DFT results

cobalt copper silicide (CoCuSi2) (Pmn21, orthorhombic), (010) surface plane, 15.6 Å thick film by PET-OMat-S (machine-learned potential) -> γ_surf 1.58 J m-2
Cd2SSe (R-3m, rhombohedral), (11-20) surface plane, 8.0 Å thick film by DFT-PBE -> γ_surf 0.42 J m-2
SnGeN2 (Ima2, orthorhombic), (010) surface plane, 3.9 Å thick film by RPBE (remark: doubtful: it includes the strain energy of another functional's geometry) -> γ_surf 0.84 J m-2
WGeSi (I4mm, tetragonal), (100) surface plane, 8.1 Å thick film by PET-OMat-S (machine-learned potential) -> γ_surf 2.16 J m-2